Experimentally, GaInO3 (C2/m) has a band gap of 3.3 eV (β-Ga2O3 type, approximate). We ran DFT (r2SCAN) on GaInO3 in C2/m and found that its calculated band gap is 2.11 eV. When BrNNi2 in #115 is calculated with PET-MAD-S 1.6 (machine-learned potential) (remark: doubtful: it relaxed to a cell whose proportions differ from the given one's by over 8%), the K_0 is 89 GPa. When ZnSnS2 in P4mm (at 1 GPa) is calculated with rev-vdW-DF2, the a is 4.803 Å, the unit-cell edge length c is 3.766 Å, the D_calc is 4.744 g/cm3, the mean NN distance is 2.504 Å and the average distance from the Zn site to its 4 nearest neighbors is 2.407 Å. We ran DFT (PBE) on Bi2CoIrO6 in #99 and found that its volume is 13.3 Å³ per atom. We ran DFT (PBEsol) on C2Co3Mg2Pt3 in #115 and found that its formation energy from the elements is -0.08 eV per atom. We ran revTPSS on C6HfMo3W2 in #156 and found that its density of states within about 0.4 eV of the Fermi energy is 0.337 states/eV per atom. We ran DFT (PBEsol) on CoSiV in #38 ((001)-plane biaxial strain: -1.5%) and found that its density of states within about 0.4 eV of the Fermi energy is 0.976 states/eV per atom, its energy difference ΔE with respect to the unstrained lattice is 7.852 meV/atom and its mean in-plane normal stress in the tension-positive convention is -7.538 GPa. When AuIn4 in #139 is calculated with DFT (PBE) (remark: without LO-TO splitting), the top zone-centre optical mode is 110 1/cm. When AsBBiIn in #160 is calculated with PET-MAD-S 1.6 (machine-learned potential) (remark: without LO-TO splitting), the top zone-centre optical mode is 592 1/cm. When Ba2CuTe3 in #174 (pressurized to 8 GPa) is calculated with DFT (PBEsol), the D_calc is 5.910 g/cm3, the mean NN distance is 2.671 Å, the smallest first-neighbour distance of copper is 2.415 Å, the distance from Cu to its farthest first-shell neighbor is 2.415 Å and the change in cell volume is -27.98 %. We ran DFT (PBEsol) on monoclinic P2W and found that its density of states within about 0.2 eV of the Fermi energy is 0.270 states/eV per atom, its intraband plasma frequency ω_p (isotropic average) is 2.848 eV and its ρ_0λ averaged over transport directions is 27.46 10⁻¹⁶ Ω m². When kalsilite (KAlSiO4) in P63 is calculated with DFT (PBEsol), the orientationally averaged effective hole mass (harmonic average) is 1.959 m_e. When Ge7Si4Sn3 in #160 (R3m-ordered, unlike-pair fraction 29%) is calculated with GFN1-xTB (tight binding), the volume is 25.1 Å³ per atom. When N2NbTa in #44 (ε_[001] = +3%, uniaxial) is calculated with AM05, the energy difference ΔE with respect to the unstrained lattice is 15.76 meV/atom and the uniaxial stress (+ tensile, − compressive) is 15.88 GPa. When CHfN2Ti2 in #44 is calculated with DFT (r2SCAN), the density of states within about 0.2 eV of the Fermi energy is 0.352 states/eV per atom. We ran GW (G₀W₀@PBE) on WSTe in R3m (+1% biaxial strain in the (0001) plane, other dimensions held) and found that its calculated band gap is 0.78 eV. We ran DFT (PBEsol) on Fe2SeTe in Pmmn (-1.6% uniaxial strain along [001]) and found that its total magnetic moment per atom is 0.76 μ_B/atom. When a 2D sheet of Hf3S5Se is calculated with PET-OMAD-S+D3(BJ) (machine-learned potential) (remark: without LO-TO splitting), the top zone-centre optical mode is 317 1/cm. We ran DFT (PBE) on BaCaO4V in #107 ((100)-plane biaxial strain: +1.5%) and found that its spin polarization near E_F is 85.91 % and its largest atomic spin magnetic moment is 0.899 μB. We ran TPSS on Cd4HgMg3Se8 in #6 ((010)-plane biaxial strain: +2%) and found that its orientationally averaged effective hole mass (harmonic average) is 0.311 m_e. When a 2D sheet of CdCl2 is calculated with hybrid DFT (HSE06), the valence band maximum below the vacuum level is 8.89 eV. We ran DFT (r2SCAN) on a 2D sheet of AgBiClP (both in-plane lattice constants changed by -1%) (remark: without LO-TO splitting) and found that its top zone-centre optical mode is 307 1/cm. When SrPdGa3 in Cmcm (+3% uniaxial strain along [100]) is calculated with WC, the density of states within about 0.2 eV of the Fermi energy is 0.303 states/eV per atom. We ran PBE+D3 on C2GeSi5 in #25 ((001)-plane biaxial strain: +1%) and found that its density of states within about 0.2 eV of the Fermi energy is 0.060 states/eV per atom.